Computed values

Within hybrid DFT (HSE06), the Zr_Al-Y_Al complex in AlN (charge 0, spin 1/2, about Cs symmetry, nucleus: Al with 4 N at 1.86 to 1.90 Å, 3.21 Å from the atom with the most spin, mean of 2 alike) (remark: the sign means little, as η is near 1) is found to have a quadrupole coupling eQVzz/h of ²⁷Al of 2.12 MHz and a field-gradient asymmetry η of 0.94.